Formula; Space group; Theory; Remark; Change in the lowest direct HSE06 energy gap per unit volumetric strain [eV]
SrLiN; No. 131; HSE06 under pressure (with r²SCAN's cells and pressures); -; -2.99
Nb2BiO6F; No. 74; HSE06 under pressure (with r²SCAN's cells and pressures); -; -2.09
Ho3ScO6; R-3; HSE06 under pressure (with r²SCAN+rVV10's cells and pressures); 4f levels left out; -5.64
CaGe(BO3)2; R-3; HSE06 under pressure (with r²SCAN's cells and pressures); -; -8.42
DyRb3O3; No. 12; HSE06 under pressure (with r²SCAN+rVV10's cells and pressures); 4f levels left out; -1.72
Sr2FeC2N2; No. 72; HSE06 under pressure (with r²SCAN's cells and pressures); -; -1.03
ZnBa2N2; No. 139; HSE06 under pressure (with r²SCAN's cells and pressures); -; 3.73